r2SCAN run on InGaZnO4 in the amorphous phase, O atom (bonded to 2 In and 2 Ga; 2.67 Å from the defect) at an O vacancy holding one H (charge -1; as H on metal; the missing O was bonded to 1 In, 1 Ga and 1 Zn; nearest metals In at 1.9 Å, Ga at 2.1 Å, Zn at 2.1 Å, Ga at 2.8 Å and Ga at 3.2 Å) (remark: not checked against measurements; a learned potential made the glass; it may ionize in a larger cell; metals trap two of the electrons, and in HSE06 such forms are almost never as stable as charge +1; without the cell's charged background, about 0.2 eV higher per unit of positive charge; with the core hole its sign may differ) finished: initial-state O 1s binding-energy shift (relative to its element's mean in the defect-free film) = 0.60 eV, initial-state O 1s binding-energy shift (relative to the same atom without the defect) = 0.10 eV